{"compound": "PtSn2Nb2S10", "space_group": "P-3m1", "method": "PBEsol+DMFT", "calculated band gap [eV]": 0.00}